crystal; space group; theory; remark; energy of mixing from MgHfRhGa and MgZrRhGa in the F-43m structure [meV/atom]
cubic Mg4Hf3ZrRh4Ga4; P-43m, no. 215; HSE06; doubtful: it includes the strain energy of another functional's geometry; -0.095